YSc2InN (P4/mmm), +1.5% axial strain in the [110] direction / r2SCAN / average volume per atom 19.5 Å^3/atom